We ran HSE06+BSE on phenanthrene (C₁₄H₁₀) (at 4 GPa) and found that its binding energy E_bind of the lowest momentum-direct exciton is 0.665 eV and its n(589 nm) with excitonic effects is 2.231. We ran DFT-r2SCAN on Hf₂Ga₃ (Cmcm) and found that its density is 10.64 g/cm³.